formula & system & method & remark & result \\
\hline
hydroxylated anatase TiO2 (001) facet with 4.7 singly coordinated OH groups per nm² & C atom (bonded to 3 H and N; one of 2 alike) of intact adsorbed HNMe2, adsorbate coverage of 0.78 per nm² & PBEsol ΔSCF on r2SCAN+rVV10 geometries & not checked against measurements; the real surface's full reconstruction is left out; at best metastable, as a reacted form is lower & core-level C 1s binding-energy shift (relative to C bonded to 3 H and N in gaseous HNMe2) -0.27 eV \\
pristine copper (111) substrate & C atom (bonded to 2 C and Co, and to Cu of the surface) of intact adsorbed dicobalt hexacarbonyl tert-butylacetylene, adsorbate coverage of 0.67 per nm² & r2SCAN ΔSCF on r2SCAN+rVV10 geometries & not checked against measurements; partly dissociated, with a bond stretched by over 18% & core-level C 1s binding-energy shift (relative to C bonded to 2 C and 2 Co in gaseous CCTBA, after adding the adsorbate-free surface's work function) -2.21 eV; initial-state part of the C 1s shift (relative to C bonded to 2 C and 2 Co in gaseous CCTBA, after adding the adsorbate-free surface's work function) 0.35 eV; final-state (screening) part of the C 1s shift (relative to C bonded to 2 C and 2 Co in gaseous CCTBA, after adding the adsorbate-free surface's work function) -2.56 eV \\